{"formula": "silicon (Si)", "sg": "Fd-3m, cubic", "case": "ordered alloy with Ge substituting for 1 of 8 Si atoms, cell formula Si7Ge, SG P-43m, charge 0, tensile axis [111], other σij = 0", "xc": "r²SCAN", "spacing of the Si-Si neighbours stretched most by the load at 12.5% strain in tension [angstrom]": 2.607, "spacing of the Si-Si neighbours stretched most by the load at 15% strain in tension [angstrom]": 2.676, "spacing of the Si-Si neighbours stretched most by the load at 17.5% strain in tension [angstrom]": 2.751, "spacing of the Si-Si neighbours stretched most by the load at 18.8% strain in tension [angstrom]": 2.794, "spacing of the Si-Si neighbours stretched most by the load at 20% strain in tension [angstrom]": 2.830, "spacing of the Si-Si neighbours stretched most by the load at 21.2% strain in tension [angstrom]": 2.878}
{"formula": "cobalt disilicide (CoSi2)", "sg": "Fm-3m, cubic", "case": "fluorite structure, uniaxial compression along [110], other stress components relaxed", "xc": "r²SCAN", "Si–Si bond length (most elongated bond, 0% compressive strain) [angstrom]": 2.656, "Si–Si bond length (most elongated bond, 0.8% compressive strain) [angstrom]": 2.684, "Si–Si bond length (most elongated bond, 2% compressive strain) [angstrom]": 2.728, "Si–Si bond length (most elongated bond, 4% compressive strain) [angstrom]": 2.814}